Pb3S2Se (P-3m1) | GGA-PBEsol | calculated gap between filled and empty levels 0.179 eV
PbSnSeTe (R3m), substitutional Sb impurity at the Te site, 25% Sb substitution | revPBE | calculated gap between filled and empty levels 0.000 eV